Computed values

- α-cristobalite SiO2(101) surface with 4.9 single silanol groups/nm², reaction O-InMe2* + OH → O-InMe(OH)* + Me (ligand's substitution by a radical; following O-H* + InMe3 → O-InMe2* + CH4; the grafted In is bonded to one O and one OH of the surface), lateral cell size 1.63 nm²: r2SCAN+rVV10 highest occupied level of the slab (before the step, relative to vacuum) -6.59 eV, lowest unoccupied level of the slab (before the step, relative to vacuum) -1.40 eV, highest occupied level of the slab (after the step, with any gaseous product gone, relative to vacuum) -7.23 eV, lowest unoccupied level of the slab (after the step, with any gaseous product gone, relative to vacuum) -1.72 eV
- monoclinic HfO2 (P21/c), Ti on Hf's site next to a vacancy of O, on the O site with 3 Hf neighbours at a mean 2.08 Å, net spin 1 μB at charge +1 and 2 μB at charge 0: HISS mass-weighted displacement ΔQ between the charge states (+1/0) 2.98 amu^½ Å, largest displacement of an atom between the charge states (+1/0) 0.21 Å
- [Hf(H2P2O7)(OH)2(H2O)4](aq), capped trigonal prismatic, singlet, ligand bound by 1 phosphoryl O, protonated at phosphoryl O ×2; ligand, in any protonation state: pyrophosphate: B3LYP-D4/C-PCM with no outer waters highest harmonic wavenumber 3844 cm-1
- ferromagnetic Ni(100) slab with one Nb-for-Ni substitution 5.2 Å below the surface: RPBE on rescaled rev-vdW-DF2 geometries (remark: the same calculation in rev-vdW-DF2 missed its lab check on pure metals) substitution energy (Nb taken from solid Nb, Ni returned to ferromagnetic solid Ni) -0.70 eV
- bare monoclinic ZrO2(001), ordered monolayer of the sulfonic acid C12H26O3S (R-SO3H → RSO3* + H*, R = dodecyl, H* on a surface anion), 2.48 molecules per nm², 2 per cell: r2SCAN+rVV10 on rev-vdW-DF2 geometries (remark: not checked against measurements; the surface may rebuild to a lower form; includes a rearrangement of the surface) reaction energy per molecule (from the uncoated surface and the gas, negative if favourable) -3.96 eV
- amorphous InGaZnO_x (In/Ga/Zn molar ratio 3/1/1), undefected: HSE06 ΔSCF on r2SCAN geometries (remark: such values missed their lab check; a learned potential made the glass) change in the mean binding-energy difference O 1s less In 3d (relative to crystalline In2O3, highest of 8 quenched samples) 0.03 eV, scatter (1σ) of the change in the mean binding-energy difference O 1s less In 3d (over 8 quenched samples) 0.05 eV, change in the mean binding-energy difference O 1s less Zn 2p (relative to crystalline ZnO, mean over 8 quenched samples) -0.40 eV, change in the mean binding-energy difference O 1s less Zn 2p (relative to crystalline ZnO, lowest of 8 quenched samples) -0.48 eV, change in the mean binding-energy difference O 1s less Zn 2p (relative to crystalline ZnO, highest of 8 quenched samples) -0.30 eV, scatter (1σ) of the change in the mean binding-energy difference O 1s less Zn 2p (over 8 quenched samples) 0.07 eV
- amorphous InGaZnO_x (In/Ga/Zn molar ratio 2/1/3), O atom (neighbours Zn at 1.93 Å (which has 4 O), Zn at 2.01 Å (3 O), Zn at 2.07 Å (4 O), In at 2.21 Å (6 O); 3.2 Å from the defect) at interstitial H (charge -1; as H on metal; nearest metals Zn at 1.7 Å, Zn at 1.9 Å, Zn at 2.5 Å, Zn at 2.8 Å and Zn at 3.1 Å): DFT-r2SCAN (remark: not checked against measurements; a learned potential made the glass; usually not the lowest form at this charge; includes a lasting rearrangement of the glass; without the cell's charged background, about 0.2 eV higher per unit of positive charge; with the core hole its sign may differ) initial-state O 1s binding-energy shift (relative to its element's mean in the defect-free film) -0.08 eV, initial-state O 1s binding-energy shift (relative to the same atom without the defect) 0.67 eV
- AlSb, H at an interstitial site (H_i), q = +1, n_def = 1 × 10²⁰ cm⁻³, no scattering by free carriers: r2SCAN + T-matrix and Boltzmann transport (remark: this method missed its lab check on dopants that give free carriers; the defect's scattering is probably a little low; rough, as an atom is too loosely held to be harmonic) lattice thermal conductivity at 300 K (with only the defect's force-constant change, as if it had no mass) 38.6 W/(m K)